L11 PtPd by EAM (force field) => volume 14.7 Å3/atom
AlNbN₂ (R-3m) by MACE-MPA-0 (machine-learned potential) => volume 9.7 Å3/atom
K₄Na₂Al₂AsP₃ (Cm) by PET-OMat-S (machine-learned potential) => volume 26.4 Å3/atom
Co3Al2Fe (P-3m1) by EAM (force field) => volume 12.4 Å3/atom